Calculated properties

With GFN1-xTB (tight binding), we obtain for Si3C in P-4m2 a density of states within about 0.4 eV of the Fermi level of 0.108 states/eV per atom.
With PBEsol, we obtain for HfO$_{12}$Pb$_4$Sn$_2$Zr in No. 38 a density of 9.078 g/cm³, a mean distance to the nearest neighbour of 2.129 Å, a lattice constant a of 8.160 Å, a lattice constant b of 8.207 Å, a lattice constant c of 8.346 Å and a mean distance from Hf to its 6 nearest neighbours of 2.067 Å.
With PBEsol, we obtain for Mg$_3$Pd(111) in No. 221 (t$_{film}$ = 12.0 Å) a surface energy of 0.9 J/m².
With WC, we obtain for AgAsO$_2$(001) in No. 5 (t$_{film}$ = 12.6 Å) an ionization potential of 5.2 eV.
With PBEsol, we obtain for N$_2$TiW(11$\bar{2}$0) in No. 187 (t$_{film}$ = 5.7 Å) a mean distance to the nearest neighbour of 2.042 Å, a distance between the film's outermost nuclei of 4.138 Å and a shortest distance between two atoms of 1.984 Å.
Calculations on the point defect N$_{\mathrm{C}}$ in a sheet of BrCY (12.5% N-doped) with LDA yield a density of states within about 0.4 eV of the Fermi level of 0.221 states/eV per atom.
With PET-OMat-S (machine-learned potential), we obtain for the point defect Cl$_{\mathrm{S}}$ in calcium sulphide (CaS) in No. 166 (biaxial ε$_∥$ = +1.2% on (111), doping level 1/16) a substitution energy of 0.2 eV.
Calculations on the point defect H$_{\mathrm{i}}^{0}$ in AlB2-type tantalum diboride (Ta-rich limit, 24-atom supercell) with LDA yield a defect formation energy of 2.3 eV.